Calculated properties

compound & case & method & result \\
\hline
aqueous [Sn(C6H4O2)(OH)2]²⁻ & distorted seesaw, singlet, ligand bound by 2 phenolic O; ligand, in any protonation state: catecholate & ωB97M-V/SMD//B3LYP-D4 with no outer waters & Sn charge in Knizia's intrinsic atomic orbital scheme 0.93 e; intrinsic atomic orbital charge on the catecholate ligand -1.52 e; average intrinsic atomic orbital (IAO) charge per OH ligand -0.70 e; q$_{IAO}$(most positive H) 0.358 e \\
[SnF$_{2}$(H$_{2}$O)] in water & distorted trigonal pyramidal, singlet & ωB97M-V/SMD//B3LYP-D4 with no outer waters & Sn charge in Knizia's intrinsic atomic orbital scheme 1.26 e; mean IAO charge of the coordinated fluorine atoms -0.71 e; q$_{IAO}$(H2O ligand) 0.16 e; q$_{IAO}$(most positive H) 0.437 e \\